DFT results

Task: estimate the r2SCAN result for C at a vacancy of Cu near Cu on Al's site in Cu2Al3 [P-3m1] (replacing one 1a Al atom) (remark: may depend on the cell's size).
Answer: off-site displacement of C relative to the nearest Cu site of the defect-free lattice 0.92 Å